{"formula": "Al3 Am1 O7 Sr1", "sg": "Cmm2", "xc": "r2SCAN shifted to the HSE06 gap", "refractive index n (λ → ∞)": 1.69, "ion-clamped dielectric constant": 2.87, "refractive index at 589 nm": 1.71, "long-wavelength birefringence": 0.031, "birefringence (λ = 589 nm)": 0.033, "Abbe number": 62}
{"formula": "N1 Sb2 Sr4", "sg": "I4/mmm", "xc": "r2SCAN+rVV10", "(ρλ)_max (worst transport axis) [×10⁻¹⁶ Ω m²]": 73.7, "transport spin polarization [%]": -19}
{"formula": "Al5 Ir6 Nb1", "sg": "Immm", "xc": "r²SCAN", "ε2 at 0.5 eV excluding the intraband (Drude) term": 20, "ε2 at 0.75 eV excluding the intraband (Drude) term": 25, "ε2 at 1 eV excluding the intraband (Drude) term": 23, "ε2 at 1.25 eV excluding the intraband (Drude) term": 19, "ε2 at 1.5 eV excluding the intraband (Drude) term": 18, "ε2 at 2 eV excluding the intraband (Drude) term": 16}
{"formula": "Co2 Fe2 Y1", "sg": "I4/mmm", "xc": "r²SCAN", "average Bader volume per Y atom [Å3]": 14.6, "average Bader volume per Fe atom [Å3]": 14.0, "average Bader volume per Co atom [Å3]": 16.4}
{"formula": "NpH3CPO5", "sg": "P-1", "xc": "r2SCAN+rVV10", "average Bader volume per Np atom [Å3]": 14.5, "average Bader volume per H atom [Å3]": 6.6, "average Bader volume per C atom [Å3]": 13.3, "average Bader volume per P atom [Å3]": 3.5, "average Bader volume per O atom [Å3]": 17.0}
{"formula": "Al1 Ge1 Re1", "sg": "I4mm", "xc": "r²SCAN", "5d orbital population per Re atom (occupied states)": 6.3, "VBM-referenced center of mass of the occupied Re 5d partial DOS [eV]": -2.85, "3p orbital population per Al atom (occupied states)": 2.1, "VBM-referenced center of mass of the occupied Al 3p partial DOS [eV]": -5.01, "4s orbital population per Ge atom (occupied states)": 1.2, "VBM-referenced center of mass of the occupied Ge 4s partial DOS [eV]": -9.52}
{"formula": "Ir1 Nb1 Se4", "sg": "Cm", "xc": "r2SCAN+rVV10", "elastic stiffness C11 [GPa]": 40.2, "elastic stiffness C12 [GPa]": 22.7, "elastic stiffness C13 [GPa]": 28.6, "elastic stiffness C22 [GPa]": 158, "elastic stiffness C23 [GPa]": 38.8, "elastic stiffness C33 [GPa]": 137}
{"formula": "Al1 C2 Mn2 Ti1", "sg": "P6_3/mmc", "xc": "r²SCAN", "computed band gap [eV]": 0.0}
{"formula": "Ba1 O12 P2 W2", "sg": "P2_1/c", "xc": "r²SCAN", "computed band gap [eV]": 4.2}
{"formula": "Cr1 Si1 Ta1", "sg": "P-62m", "xc": "r²SCAN", "B0 [GPa]": 240}
{"formula": "Gd2 Ni12 P7", "sg": "P-6", "xc": "r²SCAN", "B0 [GPa]": 183}
{"formula": "La2 Pt1", "sg": "C2/m", "xc": "r²SCAN", "mean Bader effective charge QB of La [e]": 0.95, "mean Bader effective charge QB of Pt [e]": -1.90}